Ba3B2As4 in P2_12_12_1, no. 19 (biaxially strained by +2% in the (010) plane, cell otherwise fixed) was studied in HSE06@PBE, where its theoretical smallest direct gap equals 2.109 eV.
A free-standing 2D crystal of SbInSe2Te (same cell size and shape as SbGaSe2Te) was studied in HSE06, where its theoretical smallest direct gap equals 1.620 eV.
Within HSE06, Sc2H3P3O9 in P6_3/m, no. 176 (-0.75% (0001) biaxial strain) is found to have a theoretical smallest direct gap of 6.743 eV.
Within r2SCAN+D3(BJ), trigonal Te in P3121 (+3.6% biaxial strain in the (0001) plane) is found to have a theoretical smallest direct gap of 0.670 eV. When unstrained Te (P3121) is measured, the band gap is 0.34 eV (300 K).
Within HSE06, GeAs2S2Te2 in Cm, no. 8 (same cell size and shape as GeSb2S2Te2) is found to have a theoretical smallest direct gap of 0.554 eV.
Within LDA, ordered Sc0.4Ga0.2Al0.4N in R-3m, no. 166 (same cell size and shape as Sc2InAl2N5) is found to have a theoretical smallest direct gap of 1.456 eV.
Within optB88-vdW, ordered In0.75Al0.25N in R3m, no. 160 (-3% (10-10) biaxial strain) is found to have a theoretical smallest direct gap of 0.306 eV.
Within r2SCAN, CsAsBr4 in Cmmm, no. 65 (same cell size and shape as CsAsI4) is found to have a theoretical smallest direct gap of 1.609 eV.